When hexagonal PdMo₄Zr₉ (P6₃/mmc) is calculated with DFT-r2SCAN, the interband ε_2 at 3 eV is 18 and the interband ε_2 at 5 eV is 11.
We ran DFT-r2SCAN on monoclinic Ru₂Ca₂Si₂C (C2/m) and found that its Ru–C nearest-neighbor distance is 1.86 Å, its Ru–Si nearest-neighbor distance is 2.39 Å and its Ca–C nearest-neighbor distance is 2.68 Å.